Computed values

| Compound | Symmetry | System | Functional | Remark | ΔE<sub>b</sub> for hole capture, q = -2 (classical, from potential energy curves along the configuration coordinate) [eV] |
|---|---|---|---|---|---|
| HfO<sub>2</sub> | Pca2<sub>1</sub>, No. 29 | C substitutional on O (C<sub>O</sub>), on the O site with 4 Hf neighbours at a mean 2.18 Å, net spin 1 μB at charge -1 and 0 μB at charge -2 | HISS | from an extrapolated curve; such barriers missed their lab check, and real ones can be far lower | 1.79 |